Calculated properties

Q: What does PET-OMat-S (machine-learned potential) give for As$_{2}$Ga$_{4}$PSb [P$\bar{4}$2m]?
A: The isotropic shear modulus μ (Hill approximation) is 37.42 GPa, the Young's modulus (Voigt–Reuss–Hill average) is 92.23 GPa, the elastic stiffness constant C$_{11}$ is 92.34 GPa, the elastic stiffness constant C$_{12}$ is 38.36 GPa, the elastic stiffness constant C$_{13}$ is 40.54 GPa and the elastic stiffness constant C$_{33}$ is 93.56 GPa.

Task: estimate the PBE+D3(BJ) result for Cd substituting for Ga (site 4 of 4) in Ga2SeS [P3m1] (1 in 16).
Answer: unit-cell parameter a 3.732 Å, unit cell dimension c 15.36 Å, average bond length at the dopant site (4 nearest neighbors) 2.518 Å and relative variation of the volume per atom 0.049 %

Q: What does r2SCAN give for a neutral O vacancy (site 2 of 3) in BaSnP2O8 [C2/m] (36-atom cell, from the pure elements)?
A: The formation energy is 4.23 eV.

Q: What does PBEsol give for the (110) surface plane of InSb (indium antimonide) (d$_{slab}$ = 13.9 Å)?
A: The valence band maximum below the vacuum level is 4.54 eV.
In the lab, it shows an ionisation energy of 4.77 eV (single crystal, (110) face, photoelectric threshold).

Task: estimate the PBE result for Ca2SnHfO6 [P4mm].
Answer: CBM effective mass 0.43 m0

Q: What does PBE give for HfGa2-type Al$_{2}$Ti?
A: The formation energy per atom is -0.44 eV per atom.

Q: What does LAK give for InGa2Al3N6 [P1]?
A: The computed largest gap near E$_{F}$ is 2.511 eV and the computed ε(lowest unoccupied) − ε(highest occupied) is 2.511 eV.

Task: estimate the PBE result for Al$_{2}$InP$_{3}$(11$\bar{2}$0) surface [P3m1] (d$_{slab}$ = 6.0 Å).
Answer: computed smallest direct gap 0.678 eV